{"compound": "RhPt2B", "space_group": "Pmmn", "system": "neutral Rh vacancy, 32-atom cell, from the pure elements", "method": "DFT-r2SCAN", "E_f [eV]": 1.09}
{"compound": "GeS2", "space_group": "#137", "system": "In incorporated on the Ge sublattice, substituted fraction x = 1/18", "method": "rVV10", "maximum atom-resolved spin moment [μB]": 0.054}
{"compound": "stannite-type Cu2CdGeTe4", "system": "Ti incorporated on the Cd sublattice, substituted fraction x = 1/5", "method": "r2SCAN50", "remark": "doubtful: a hybrid seldom loses a moment, so this one has probably kept a false state from its start", "calculated largest spacing between adjacent energy levels near the Fermi level [eV]": 1.699, "calculated E_LUMO − E_HOMO [eV]": 1.699, "total spin magnetic moment of the cell [μB]": 0.000, "maximum atom-resolved spin moment [μB]": 0.970}
{"compound": "VSiO3", "space_group": "#15", "method": "DFT-HSE06", "remark": "not the ground state", "calculated band gap E_g [eV]": 2.38}
{"compound": "ordered ScAs0.125P0.375Sb0.5", "space_group": "#139", "method": "DFT-r2SCAN", "enthalpy of formation [eV per atom]": -1.30}
{"compound": "GeSi7", "space_group": "Pmma", "method": "TM", "calculated largest spacing between adjacent energy levels near the Fermi level [eV]": 0.483, "calculated E_LUMO − E_HOMO [eV]": 0.483}
{"compound": "CsSnSb", "space_group": "#186", "system": "Si incorporated on the Sb sublattice, substituted fraction x = 1/8", "method": "TASK", "total spin magnetic moment of the cell [μB]": 1, "maximum atom-resolved spin moment [μB]": 0.144}
{"compound": "La3CrO", "space_group": "#221", "method": "MACE-MPA-0 (machine-learned potential)", "polycrystalline shear modulus in the Voigt-Reuss-Hill approximation [GPa]": 19.74, "Young's modulus (Voigt–Reuss–Hill average) [GPa]": 52.22, "second-order elastic constant C11 [GPa]": 68.10, "second-order elastic constant C12 [GPa]": 39.59, "second-order elastic constant C44 [GPa]": 24.55, "ν_H": 0.323}
{"compound": "TiMnCoGa", "space_group": "#216", "system": "neutral Ga antisite on the Ti site, 32 atoms per supercell, pure elements as reference", "method": "DFT-r2SCAN", "remark": "doubtful", "E_f [eV]": 0.41}
{"compound": "AcOBr", "space_group": "P4/nmm", "system": "(100) surface, 6.4 Å film", "method": "HSE12", "calculated band gap E_g [eV]": 4.62}
{"compound": "CuSiO3", "space_group": "#51", "system": "Fe incorporated on the Cu sublattice, substituted fraction x = 1/8", "method": "r2SCAN+rVV10", "remark": "not the ground state", "ΔE_sub [eV]": -0.77}
{"compound": "ordered W0.5Mo0.5AsBr", "space_group": "#156", "system": "neutral Mo antisite on the W site, 24 atoms per supercell, pure elements as reference", "method": "TPSS", "remark": "doubtful: it includes the strain energy of another functional's geometry", "E_f [eV]": -0.61}
{"compound": "Ti2Cu3NiAl2", "space_group": "Pn-3m", "method": "DFT-PBEsol", "remark": "doubtful", "mixing energy relative to TiCu2Al and TiNi2Al in the Fm-3m structure [meV per atom]": -8.974}
{"compound": "BaAlGaB2O7", "space_group": "#146", "method": "DFT-PBEsol", "remark": "doubtful", "orientationally averaged effective hole mass (harmonic average) [m₀]": 5.615}
{"compound": "KRuO3", "space_group": "R-3m", "method": "DFT-HSE06", "average DOS within approximately ±0.2 eV of the Fermi level [states/eV per atom]": 0.392}
{"compound": "TiV5", "system": "(110) film, about 14 Å thick ({211} on the underlying cubic axes)", "method": "DFT (LDA)", "electron work function [eV]": 3.56}